1. Sc2TiPt9 (space group P4/mmm): r²SCAN reflectance at a wavelength of 450 nm 60 %, reflectance at a wavelength of 550 nm 61 %, reflectance at a wavelength of 633 nm 57 %, reflectance at a wavelength of 650 nm 57 %
2. trigonal Nb1 O6 Sb1 Sr1 (space group P-31c, No. 163): r²SCAN V_zz(Sr) -1.57 ×10²¹ V/m², (V_xx − V_yy)/V_zz at the Sr site 0.00, size of the Sr NMR quadrupolar coupling C_Q 11.5 MHz, highest nuclear quadrupole resonance frequency of strontium 1.92 MHz, V_zz(Nb) 4.11 ×10²¹ V/m², (V_xx − V_yy)/V_zz at the Nb site 0.00
3. monoclinic Er1 K2 Nd1 Se4 (space group P2/m, No. 10): r2SCAN+rVV10 average volume per atom 29.2 A^3/atom
4. monoclinic Ag1 Cu1 Ga1 (space group C2/m, No. 12): r²SCAN hyperbolic spectral bandwidth Δ(ħω) 0.00 eV, mean imaginary dielectric constant ε₂ due to interband transitions at wavelengths of 800 to 2500 nm 39